Calculated properties

Crystal  Symmetry  Case  Method  Result
Hf4TiO10  C2/m, #12  in the unit cell of Hf4ZrO10  DFT-PBEsol  average distance from each atom to its closest neighbor 2.145 Å; avg. NN distance at the Ti site (8 neighbors) 2.134 Å
rocksalt CaS  Fm-3m, #225  +2.25% shear, axes [110] and [001]  DFT-PBE  average distance from each atom to its closest neighbor 2.859 Å; d_min(Ca–first shell) 2.859 Å; distance from Ca to its farthest first-shell neighbor 2.859 Å
CdCl2  R-3m, #166  +3% shear, axes [1-100] and [0001]  r2SCAN+D3(BJ)  average distance from each atom to its closest neighbor 2.637 Å; d_min(Cd–first shell) 2.637 Å; distance from Cd to its farthest first-shell neighbor 2.644 Å
TiO2  I41/amd, #141  in the unit cell of HfO2  DFT-PBEsol  average distance from each atom to its closest neighbor 2.062 Å; avg. NN distance at the Ti site (6 neighbors) 2.062 Å
GeSSe  -  two-dimensional (2D) nanosheet  DFT-PBEsol  average distance from each atom to its closest neighbor 2.464 Å; out-of-plane distance between the outermost atoms 2.905 Å; a-axis lattice constant 3.479 Å; avg. NN distance at the Ge site (6 neighbors) 2.480 Å
Al6P3As2Sb  C2, #5  +3.6% shear, axes [010] and [001]  DFT-PBEsol  average distance from each atom to its closest neighbor 2.414 Å; d_min(P–first shell) 2.372 Å; distance from P to its farthest first-shell neighbor 2.430 Å
MgZnGe2O6  R3, #146  in the unit cell of MgZnSn2O6  DFT-PBE  average distance from each atom to its closest neighbor 1.994 Å; avg. NN distance at the Ge site (6 neighbors) 2.003 Å
Fe2Pt3Pd3  P4mm, #99  (001)-plane biaxial strain: +2.4%, cell clamped out of plane  DFT-PBEsol  average distance from each atom to its closest neighbor 2.741 Å; d_min(Pd–first shell) 2.741 Å; distance from Pd to its farthest first-shell neighbor 2.780 Å